First-principles data

| Crystal | Space group | Method | Elastic constant C33 [GPa] | Elastic constant C44 [GPa] | Elastic constant C66 [GPa] |
|---|---|---|---|---|---|
| La3S4 | I-43d | revPBE | 88.3 | 23.2 | 23.2 |
| Ti2AlN | P63/mmc | revTPSS | 303 | 136 | 129 |